Computed values

formula & space group & system & method & surface energy γ [J m⁻²] \\
\hline
tetragonal Mg$_{2}$ZrSn & P4/mmm & (111) surface & r²SCAN & 1.07 \\
tetragonal Ba$_{10}$Sb$_{4}$O$_{3}$ & I4/mmm & (001) surface & r²SCAN & 0.31 \\